First-principles data

gaseous CF3O, name: trifluoromethoxy radical / CCSD(T)//ωB97X-D3(BJ) / adiabatic electron affinity: 4.48 eV